* TiGeO₄ (110) in C2/m, 3.5 Å thin film: HSE06 average nearest-neighbour interatomic distance 1.809 Å, slab thickness between the outermost nuclei 2.481 Å, minimum atomic pair distance r_min 1.748 Å
* Mg₂Ru₂Sn, (100) film, approximately 10 Å thick, indexed in the ordered unit cell, with Cd on the outermost Mg sites: r2SCAN degree of spin polarisation around E_F -5.80 %, largest atomic spin magnetic moment 0.856 μB
* TiTaB3 in Cmcm, neutral Ta vacancy, 50-atom cell: optB88-vdW electronic DOS in a window of about ±0.4 eV centered on the Fermi energy 0.224 states/eV per atom
* Ti₂NbGe₆, (001) film, film thickness ca. 14 Å, {0001} surface in the underlying hexagonal setting, Hf substitution at the outermost Ti positions: optB88-vdW work function φ 3.85 eV